DFT results

| Formula | Method | Remark | Result |
|---|---|---|---|
| asymmetric 73° grain boundary (1 0 -1)/(2 -1 -9) in D023 Al3Zr | RPBE | not checked against measurements | grain-boundary energy γ_GB 1.04 J/m^2 |
| Σ13 (320)[001] symmetric tilt grain boundary in fluorite NiSi2 | r2SCAN | not checked against measurements | grain-boundary energy γ_GB 0.961 J/m^2; ΔV/A 0.32 Å |
| Σ65 (740)[001] symmetric tilt grain boundary in fcc Cu | r2SCAN | this method missed its lab check | grain-boundary energy γ_GB 0.958 J/m^2; ΔV/A 0.29 Å |
| [1-210] symmetric tilt grain boundary with boundary plane (30-34) in hcp Re | r2SCAN | this method missed its lab check; may depend on the cell's size | grain-boundary energy γ_GB 1.47 J/m^2; ΔV/A 0.07 Å |
| Σ17 (530)[001] symmetric tilt grain boundary in rock-salt TiN | r2SCAN | not checked against measurements | grain-boundary energy γ_GB 2.169 J/m^2; ΔV/A 0.52 Å |
| Σ31 (7-32)[11-2] symmetric tilt grain boundary in fcc Rh | PBEsol | the same calculation in r2SCAN missed its lab check | grain-boundary energy, γ_GB 1.471 J/m^2 |
| the (001) twin boundary in monoclinic ZrO2 | HSE06 | not checked against measurements; may depend on the cell's size | grain-boundary energy, γ_GB 0.443 J/m^2 |
| (22-41)[1-100] STGB in hcp Hf | RPBE | the same calculation in r2SCAN missed its lab check; may depend on the cell's size | grain-boundary energy, γ_GB 0.681 J/m^2 |
| Σ21 (4-21)[11-2] symmetric tilt grain boundary in rock-salt TaC | r2SCAN | not checked against measurements | grain-boundary energy, γ_GB 2.604 J/m^2; ΔV/A 0.45 Å |
| Σ3 (55-1)/(117)[1-10] asymmetric tilt grain boundary in CsCl-type IrAl | RPBE | not checked against measurements; a lower structure may exist | grain-boundary energy, γ_GB 1.080 J/m^2 |
| Σ25 (430)[001] symmetric tilt grain boundary in diamond-cubic Ge | HSE06 | not checked against measurements; may depend on the cell's size | grain-boundary energy, γ_GB 0.541 J/m^2 |
| (21-32) twin interface in hcp Ru | r2SCAN | this method missed its lab check | grain-boundary energy γ_GB 2.05 J/m^2; ΔV/A 0.29 Å |